Computed values

With r2SCAN, we obtain for TiCd5 [Cmmm] a magnetic moment of 0.00 μB per atom.

With r2SCAN+rVV10, we obtain for a (110)-oriented surface of AgMg2GaS4 [I-42m] (remark: from the mean of two faces 0.3 eV apart) a semilocal electron affinity of 3.74 eV and a semilocal ionisation energy of 6.37 eV.

With r2SCAN, we obtain for Pd6CuTe [C2/m] a shear modulus of 38 GPa and a Young's modulus of 105 GPa.

Calculations on Er3CuGa3 [C2/m] with r2SCAN yield a volume of 20.9 Å³ per atom.